DFT results

Compound & Symmetry & System & Functional & Remark & Result \\
\hline
orthorhombic WSiGe & Pmmn & (010) surface plane, 8.1 Å thick layer & DFT-r2SCAN & - & electronic DOS in a window of about ±0.2 eV centered on the Fermi energy 0.568 states/eV per atom \\
1T-HfSe2 & - & nanosheet, 2-layer-thick film & PBE+D3(BJ) & - & ionization potential 5.44 eV \\
orthorhombic ordered Mo0.25W0.75S2 & Imm2 & Re(W) (site 1 of 2), substitution level 1/6 & r2SCAN+rVV10 & doubtful: it includes the strain energy of another functional's geometry & substitution energy 1.75 eV \\
orthorhombic BiSbS3 & Pnma & nanosheet, 1 ML & HSE06@PBE & - & ionization potential 6.19 eV \\
orthorhombic Ti2PtPdSi2 & Pmn2_1 & (100) surface plane, 3.8 Å thick layer & DFT-PBEsol & - & ionization potential 4.43 eV \\
tetragonal SnSi2 & I-4m2 & (100) surface plane, slab thickness 8.2 Å, H-passivated & DFT-r2SCAN & - & excess energy per unit surface area vs. the bulk and free H2 molecules 0.204 J m-2 \\
rhombohedral AgAlSSe & R3m & Sb(Se), ε_biaxial = +3%, strain plane (0001) in the ordered-cell basis, doping level 1/7 & DFT (LDA) & - & substitution energy 1.01 eV \\
stannite CuZn2GaS4 & - & neutral Ga(Cu), 32-site supercell, all Δμ = 0 relative to the elemental phases & DFT-PBEsol & - & energy of formation 1.80 eV \\